Computed values

| formula | system | functional | force pulling the Si(NH2) back (at 5.4 fs) [eV/Å] | force pulling the Si(NH2) back (at 10.84 fs) [eV/Å] | force pulling the Si(NH2) back (at 17.65 fs) [eV/Å] | force pulling the Si(NH2) back (at 25.56 fs) [eV/Å] | force pulling the Si(NH2) back (at 35.01 fs) [eV/Å] | force pulling the Si(NH2) back (at 45.03 fs) [eV/Å] |
|---|---|---|---|---|---|---|---|---|
| β-Si3N4(0001) with 6.0 NH2 and 6.0 NH per nm² | recoil ejection of Si(NH2) from the surface, kick along the outward normal to the group Si(NH2) as a whole, which has 3 Si-N bonds to the surface and whose Si lies 2.27 Å below the highest atom, 1.50 nm² cell at 0 K, one trajectory after a recoil of 22.62 eV | r²SCAN molecular dynamics | 7.45 | 9.39 | 8.65 | 4.81 | 3.54 | 2.35 |